compound & case & method & remark & result \\
\hline
(101) face of α-cristobalite (SiO2) bearing 4.9 silicon–hydrogen bonds per square nanometer & HfCl4 adsorbed, surface cell area 1.63 nm² & transition-state theory on HSE06-D3(BJ)//r2SCAN+rVV10 & not checked against measurements & log10 of the molecular desorption rate constant in s⁻¹ at 150 °C 10.9; log10 of the molecular desorption rate constant in s⁻¹ at 250 °C 11.9; log10 of the molecular desorption rate constant in s⁻¹ at 350 °C 12.6; log10 of the molecular desorption rate constant in s⁻¹ at 450 °C 13.1 \\
bare (111) face of copper & tricarbonyl(2,3-dimethylbutadiene)ruthenium adsorbed on a full inhibitor layer of 3-hexyne (bound by hexyne → C6H9* + ½ H2; 2.7 per nm²), surface cell area 1.48 nm² & transition-state theory on optB88-vdW//r2SCAN+rVV10 & not checked against measurements; with estimated vibrations & log10 of the molecular desorption rate constant in s⁻¹ at 150 °C 10.6; log10 of the molecular desorption rate constant in s⁻¹ at 250 °C 12.1 \\
bare (110) face of molybdenum & tricarbonyl(trimethylenemethane)ruthenium adsorbed on a full inhibitor layer of acetylacetone (enol) (bound by Hacac → C5H7O2* + ½ H2; 3.3 per nm²), less one molecule per cell,, surface cell area 1.54 nm² & transition-state theory on rev-vdW-DF2//r2SCAN+rVV10 & not checked against measurements; it binds more strongly between the inhibitors; rates may be too high at low temperature; with estimated vibrations & log10 of the molecular desorption rate constant in s⁻¹ at 150 °C 12.4 \\
β-Si3N4(0001) surface terminated with 6.0 Si-H and 6.0 NH groups per nm² & Mo(CO)6 adsorbed, surface cell area 1.50 nm² & transition-state theory on ωB97M-V//r2SCAN+rVV10 & not checked against measurements & log10 of the molecular desorption rate constant in s⁻¹ at 150 °C 11.5; log10 of the molecular desorption rate constant in s⁻¹ at 250 °C 12.5 \\
bare (110) face of tungsten & isopropoxodimethylaluminium adsorbed on a full inhibitor layer of acetic acid (bound by AcOH → C2H3O2* + ½ H2; 7.4 per nm²), less one molecule per cell,, surface cell area 1.48 nm² & transition-state theory on optB88-vdW//r2SCAN+rVV10 & not checked against measurements; a better pose may have been missed; the adsorbed precursor has a lower state, perhaps behind a barrier; with estimated vibrations & log10 of the molecular desorption rate constant in s⁻¹ at 150 °C 12.1 \\
bare (0001) face of ruthenium & tetrakis(ethylmethylamido)hafnium adsorbed on a full inhibitor layer of trimethoxy(propyl)silane (bound by Si(nPr)(OMe)3 → SiC6H15O3* + ½ H2; 1.9 per nm²), surface cell area 1.57 nm² & transition-state theory on rev-vdW-DF2//r2SCAN+rVV10 & not checked against measurements; with estimated vibrations & log10 of the molecular desorption rate constant in s⁻¹ at 150 °C 12.8 \\
bare TiN(100) & (1-ethyl-1,4-cyclohexadiene)(ethylbenzene)ruthenium adsorbed on a full inhibitor layer of butanethiol (bound by BuSH → C4H9S* + ½ H2; 5.6 per nm²), less one molecule per cell,, 1.78 nm² cell & transition-state theory on r2SCAN+rVV10 & not checked against measurements; the reference layer relaxed to a lower form; with estimated vibrations & log10 of the molecular desorption rate constant in s⁻¹ at 150 °C 12.9 \\